Calculated properties

Compound & Symmetry & Method & Result \\
\hline
Li4MnO16P4V3 & Pm & r2SCAN+U shifted to the HSE06 gap & n(0) 1.70; ion-clamped dielectric constant 2.90; 589 nm refractive index 1.72; birefringence in the long-wavelength limit 0.025; 589 nm birefringence 0.026; Abbe number 59 \\
MnFe2(PO4)2·2H2O & P-1 & r2SCAN+U shifted to the HSE06 gap & n(0) 1.73; ion-clamped dielectric constant 2.99; 589 nm refractive index 1.75; birefringence in the long-wavelength limit 0.026; 589 nm birefringence 0.026; Abbe number 56 \\
AsSe3Sr & P21/c & r2SCAN+rVV10 shifted to the HSE06 gap & n(0) 2.63; ion-clamped dielectric constant 6.92; 589 nm refractive index 2.96; birefringence in the long-wavelength limit 0.084; 589 nm birefringence 0.172; photon energy at which the direct absorption coefficient reaches 1 μm⁻¹ 2.56 eV \\
Ba2YCo2F11 & P32 & r2SCAN+U shifted to the HSE06 gap & n(0) 1.54; ion-clamped dielectric constant 2.38; 589 nm refractive index 1.55; birefringence in the long-wavelength limit 0.002; 589 nm birefringence 0.002; Abbe number 81 \\
O7PSr2V & Cm & r2SCAN shifted to the HSE06 gap & n(0) 1.74; ion-clamped dielectric constant 3.03; 589 nm refractive index 1.77; birefringence in the long-wavelength limit 0.043; 589 nm birefringence 0.043; Abbe number 34 \\
ordered Rb1.5K0.5AuAs & Pm & r2SCAN+rVV10 shifted to the HSE06 gap & n(0) 2.61; ion-clamped dielectric constant 6.83; 589 nm refractive index 3.22; birefringence in the long-wavelength limit 0.538; 589 nm birefringence 0.860; photon energy at which the direct absorption coefficient reaches 1 μm⁻¹ 2.01 eV \\
Na3SmEr2Te6 & C2/m & r2SCAN+rVV10 shifted to the HSE06 gap & n(0) 2.62; ion-clamped dielectric constant 6.86; 589 nm refractive index 2.95; birefringence in the long-wavelength limit 0.176; 589 nm birefringence 0.318; photon energy at which the direct absorption coefficient reaches 1 μm⁻¹ 2.86 eV \\
Al2Cs2O7Sb2 & P-3m1 & r2SCAN shifted to the HSE06 gap & n(0) 1.77; ion-clamped dielectric constant 3.13; 589 nm refractive index 1.81; birefringence in the long-wavelength limit 0.058; 589 nm birefringence 0.069; Abbe number 28 \\
Br6CrCs3 & P21/c & r2SCAN+U+rVV10 shifted to the HSE06 gap & n(0) 1.78; ion-clamped dielectric constant 3.17; 589 nm refractive index 1.83; birefringence in the long-wavelength limit 0.010; 589 nm birefringence 0.012; Abbe number 18 \\
FSe & P1 & r2SCAN+rVV10 shifted to the HSE06 gap & n(0) 2.09; ion-clamped dielectric constant 4.35; 589 nm refractive index 2.26; birefringence in the long-wavelength limit 0.438; 589 nm birefringence 0.644; Abbe number 5.9 \\
AgBr4CuLi & Imma & r2SCAN+rVV10 shifted to the HSE06 gap & n(0) 2.40; ion-clamped dielectric constant 5.77; 589 nm refractive index 1.65; birefringence in the long-wavelength limit 0.071; 589 nm birefringence 1.209; photon energy at which the direct absorption coefficient reaches 1 μm⁻¹ 1.62 eV \\
Ca2NiO6Rh & C2/m & r2SCAN+U shifted to the HSE06 gap & n(0) 3.36; ion-clamped dielectric constant 11.3; 589 nm refractive index 2.87; birefringence in the long-wavelength limit 0.179; 589 nm birefringence 0.598; photon energy at which the direct absorption coefficient reaches 1 μm⁻¹ 1.01 eV \\